amorphous SiO₂ with 4.1 OH/nm², reaction [C2H3O2]* + MoO2Br2 → Br* + [C2H3O2]MoO2Br at a full inhibitor layer of acetic acid (bound by AcOH + OH* → C2H3O2* + H2O; 3.4 per nm²), surface cell area 1.45 nm², p = 10 Pa by transition-state theory on ωB97M-V//r²SCAN+rVV10 (remark: not checked against measurements; a higher saddle may lie on the way; an unconfirmed saddle; one patch of a glass that a learned potential made; the by-product is still bonded; the slab has a lower form; with estimated vibrations) => log10 of the net rate per site in s⁻¹, ignoring competing reactions (250 °C) -9.3, log10 of the net rate per site in s⁻¹, ignoring competing reactions (400 °C) -7.5, log10 of the net rate per site in s⁻¹, ignoring competing reactions (550 °C) -6.2